| crystal | space group | case | method | mean distance from Pd to its 10 nearest neighbours [Å] | mean distance from Ni to its 10 nearest neighbours [Å] |
|---|---|---|---|---|---|
| Co2NiPdSi3Ge | Pm | 1 + 1 superlattice | GGA-PBE | 2.625 | 2.513 |